Calculated properties

Ag [Fm-3m], suspended 1.32 nm diameter [110]-oriented nanowire, 23 atoms per repeat; r2SCAN; g(EF), electronic density of states per atom at the Fermi level 0.265 states/(eV atom)
a-Si₃N₄ with 4.3 NH₂/nm² and 4.3 NH/nm², RuO4 adsorbed on a full inhibitor layer of octylphosphonic acid (bound by OctPO3H2 + NH2* → PC8H18O3* + NH3; 4.3 per nm²), 1.16 nm² cell, gas at 10 Pa; transition-state theory on optB88-vdW//r²SCAN+rVV10 (remark: not checked against measurements; one patch of a glass that a learned potential made; the slab has a lower form; with estimated vibrations); log10 of the equilibrium fractional coverage of the molecular (non-dissociated) precursor state at 250 °C, ignoring its reactions -7.6
hydroxylated m-HfO₂(-111) (2.3 terminal OH and 2.3 μ-OH per nm²), band of the rock of CH3 bonded to N (the highest in wavenumber of 3 such; one mode per cell) at the reacting site after the step O-H* + SiMe2(NMe2)2 → O-SiMe2(NMe2)* + HNMe2, 1.3 nm² cell; PBEsol (remark: not checked against measurements; the product may have lower forms; rough, from few k-points); sum of the two in-plane components of the infrared intensity per cell 11 km/mol
amorphous SiO2 of ordinary density, built by bond switching, one N2 molecule, at one cell's lowest site, centred 3.13 Å from the nearest atom of the undisturbed glass, closest contact N to O 3.05 Å; r²SCAN on r²SCAN+rVV10 geometries (remark: not checked against measurements; the glass is a bond-switching model); binding energy of the dissolved species in the host (free gas as zero, negative if bound) -0.06 eV
perovskite-structured PbTiO₃, (001) film at -2% biaxial strain, space group P4mm, pseudocubic axes a ≤ b, single domain at 0 K and fixed strain; PBEsol (remark: the same calculation in r2SCAN+rVV10 missed its lab check; the cell is polar, so this may be a frozen ferroelectric's response; r2SCAN+rVV10 missed a lab check of how strain shifts anatase's soft mode); out-of-plane induced polarization at 1 MV/cm (softer sense) 2.46 μC/cm2; dielectric energy storage density under 1 MV/cm perpendicular to the film for the softer field sign 1.24 J/cm³
the aqueous equilibrium [Co(H2O)6]²⁺ + HPO4²⁻ ⇌ [Co(HPO4)(H2O)5] + H2O, ligand, in any protonation state: phosphate; ωB97M-V/C-PCM//B3LYP-D4 with no outer waters (remark: the same calculation in ωB97M-V/SMD missed its lab check; a structure keeps a stray imaginary mode); log K for binding at 25 °C 21.2
Si₃₂P₄O₇₄ supercell representing PSG with Si/P = 8, reaction Si-O + HBr → Si-Br + H-O of one molecule with one Si-O bond, at one 1.62 Å bond picked as typical, with the attacked Si bonded to 4 O, and the leaving O to 2 Si at an angle of 148° to the bond; transition-state theory on r²SCAN+rVV10 (remark: not checked against measurements; the glass is a bond-switching model; may be several orders of magnitude too high; rough, as the saddle's unstable mode wasn't resolved; no tunnelling or back reaction); intrinsic rate constant at 25 °C with the molecule in place at the bond (log10 of the value in s⁻¹) -4.1; reaction rate per bond at 25 °C in equilibrium with a gas reservoir at 1 bar (log10 of the value in s⁻¹) -28.3
Ti-doped tetragonal ZrO₂ (P42/nmc) with 6.25% of the cation sites substituted, clamped to the polar phase's (111) plane at -1% biaxial strain, in its own lowest orientation, one quasi-random Zr30Ti2O64 cell; r²SCAN+rVV10; average AIM (Bader) charge of Ti 2.33 e; average AIM (Bader) charge of Zr 2.70 e; average AIM (Bader) charge of O -1.34 e
Al₂O₃ film on the Al₀.₂₅Ga₀.₇₅N(0001) substrate, O atom (bonded to 2 Al at 1.69 to 1.73 Å with an angle of 120°; 3.4 Å from the defect's centre; 4.9 Å into the amorphous Al2O3 from the interface at the Ga face (0001) of Al0.25Ga0.75N) at an O vacancy (charge 0; 3.9 Å into the amorphous Al2O3 from the interface at the N face (000-1) of Al0.25Ga0.75N) in a stack; r²SCAN ΔSCF on HSE06 geometries (remark: atoms' shifts narrowly missed their lab check; one small model of the interface; the glass has partly ordered); ΔEB(O 1s) referenced to the average line position inside the a-Al₂O₃ layer without the defect -1.38 eV
(0001) slab in vacuum with 2 cation layers cleaved from bulk wurtzite GaN (space group P6_3mc), 2×2 cell, with 3 × (OH⁻ added on the positive face and H⁺ added on the negative face) per 35 Å² cell; r²SCAN+rVV10 (remark: not checked against measurements; sensitive to the arrangement of H; the k-mesh can miss a band edge); electron affinity (EA) based on the bulk conduction band edge, on the face with positive polarisation charge 4.53 eV; χ (bulk CBM, P⁻ surface) 2.19 eV
polar Pca2₁ ZrO₂ containing Be on 3.12% of cation sites together with compensating O-site vacancies on 1.56% of O sites, stress-free, one quasi-random Zr31BeO63 cell, single domain, axis 1 the long one and 3 along the polarization as counted from fluorite; PBEsol (remark: not checked against measurements); stiffness matrix element C44 71 GPa; stiffness matrix element C55 56 GPa; stiffness matrix element C66 107 GPa
Ce-substituted Pca2₁ ZrO₂, 9.38% of cation sites, stress-free, one quasi-random Zr29Ce3O64 cell, single domain, axis 1 the long one and 3 along the polarization as counted from fluorite; HSE06 (remark: not checked against measurements); piezoelectric charge constant d33 -1.9 pm/V; piezoelectric charge constant d31 -4.3 pm/V; piezoelectric charge constant d32 -2.3 pm/V; piezoelectric charge constant d15 -3.9 pm/V; piezoelectric charge constant d24 7.8 pm/V; d33,f piezo coefficient of a clamped thin film (c-axis direction) -3.87 pm/V
In₂O₃ with an amorphous structure, O atom (neighbours In at 2.03 Å (which has 6 O), In at 2.06 Å (5 O), In at 2.11 Å (6 O)), defect-free, quenched sample 3, 1 eV broadening, energy scale calibrated to ZnO's measured peak; r²SCAN with a full core hole (remark: not checked against measurements; a learned potential made the glass); peak absorption cross section at the oxygen K edge (1st peak out of 2) 0.79 Mb; peak absorption cross section at the oxygen K edge (2nd peak out of 2) 0.76 Mb
Cu₂O(100) surface bearing 5.6 bridging OH groups per nm², representing the native oxide of copper, reaction O-H* + Hf(NO3)4 → O-Hf(NO3)3* + HNO3, 1.43 nm² cell; r²SCAN+rVV10; dTS(H–O) of the bond formed in the reaction 1.10 angstrom; dTS(Hf–O) of the bond formed in the reaction 2.00 angstrom; dTS(O–H) of the bond cleaved in the reaction 1.36 angstrom; Hf-O interatomic distance at the TS geometry (shorter of two bonds broken in the reaction) 2.26 angstrom; hafnium–oxygen distance in the transition state for the longer of the two such bonds broken in the reaction 3.36 angstrom; TS imaginary frequency (lower bound) 28 cm⁻¹
isolated Cu adatom on W(110) with 25% Bi in the top layer; transition-state theory on RPBE with r²SCAN+rVV10's prefactor (remark: not checked against measurements; the adatom is metastable, as it's lower once it enters or rearranges the surface; the added element's arrangement is assumed); per-path rate constant for hopping in the lowest-barrier direction at 25 °C 10 s⁻¹; per-path rate constant for hopping in the lowest-barrier direction at 100 °C 2400 s⁻¹; per-path rate constant for hopping in the lowest-barrier direction at 250 °C 1.2e+06 s⁻¹; per-path rate constant for hopping in the lowest-barrier direction at 400 °C 3.9e+07 s⁻¹
gaseous [LiH]2, name: lithium hydride dimer; binary-encounter-Bethe (BEB) theory on Hartree-Fock orbitals with an ωB97M-V threshold (remark: not checked against measurements); total ionization cross section at an incident electron energy of 10 eV 0.579 Å²; total ionization cross section at an incident electron energy of 12 eV 1.60 Å²; total ionization cross section at an incident electron energy of 15 eV 2.90 Å²; total ionization cross section at an incident electron energy of 20 eV 4.27 Å²; total ionization cross section at an incident electron energy of 30 eV 5.38 Å²; total ionization cross section at an incident electron energy of 50 eV 5.54 Å²
wurtzite Al₀.₈₃Sc₀.₁₇N with 4.17% Lu on the cation sublattice, stress-free, one quasi-random Al38Sc8Lu2N48 cell; r²SCAN+rVV10; ρ 3.729 g/cm3; effective polar phonon frequency perpendicular to the c axis 631 cm⁻¹; effective polar optical phonon frequency parallel to the c axis 541 cm⁻¹
H-terminated Si(100)-(2×1) (one H per dimer atom), band of the Si-H stretch of SiH bonded to three Si (2 modes per cell) at the reacting site before the step Si-H* + HfBr4 → Si-HfBr3* + HBr, 1.2 nm² cell; PBEsol (remark: not checked against measurements); infrared band strength per cell for out-of-plane polarisation 28 km/mol
thermal ALD cycle Ti(CH₃)Cl₃ → Al(N(CH₃)₂)3 → H₂ for Al₃Ti on the Al-terminated (110) face of Al₃Ti, doses: 10 Pa for 2 s then 100 Pa for 10 s then 100 Pa for 10 s, with 5 s purges; a mean-field microkinetic model on r²SCAN+rVV10//rev-vdW-DF2 (worse than guessing on published processes) (remark: this model missed its lab check; the model has no sink for the precursor's carbon, so any that stays limits growth; saturation is unsure, as dense layers rebuild the surface; self-limited growth, with solid TiC favoured); net Al deposition per ALD cycle at 300 °C 0.82 atoms/nm²; net Ti deposition per ALD cycle at 300 °C 0.28 atoms/nm²
reaction HF* → F* + H* on Al-terminated θ-CuAl2(001) precovered with 10.9 F per nm², 1.46 nm² cell; RPBE//rev-vdW-DF2 (remark: not checked against measurements; the surface itself rearranges; the layer rearranges into a lower form than its reference; the layer has a lower arrangement that the search missed; the search may have missed a lower arrangement of the layer; may include a further rebuilding of the surface); ΔEr (each adsorbed species calculated separately) -1.68 eV
bare Mo(110) surface, reaction MoO2Cl2 → MoO2Cl* + Cl* at a full inhibitor layer of pyrrole (bound by pyrrole → C4H4N* + ½ H2; 4.6 per nm²), 1.54 nm² cell; rev-vdW-DF2//r²SCAN+rVV10 (remark: not checked against measurements; the inhibitors move aside, over an unknown barrier; the top may be a constrained point on the way into the layer); apparent activation energy relative to the separated reactants -0.42 eV
TiO₂ in its rutile form, (111) film strained 50% of the way to the lattice of SnO2, space group Cc; PBEsol (remark: not checked against measurements); lowest zone-centre optical mode frequency (24-atom cell, LO–TO splitting neglected) 31 cm⁻¹; highest Γ-point optical phonon frequency (24-atom cell, without LO-TO splitting) 774 cm⁻¹
bare Ru(0001) surface, tetrakis(tert-butoxo)hafnium adsorbed on a full inhibitor layer of trimethoxy(propyl)silane (bound by Si(nPr)(OMe)3 → SiC6H15O3* + ½ H2; 1.9 per nm²), less one molecule per cell,, 1.57 nm² cell; rev-vdW-DF2//r²SCAN+rVV10 (remark: not checked against measurements); molecular adsorption energy (negative if bound) -1.01 eV
In-Ga-Zn oxide (amorphous, 3:1:2 metal atomic ratio), O atom (bonded to 1 In, 1 Ga and 1 Zn at 1.80 to 2.05 Å), defect-free, quenched sample 5; r2SCAN (remark: such values missed their lab check; a learned potential made the glass); C_Q(¹⁷O) 5.38 MHz; EFG asymmetry parameter η 0.67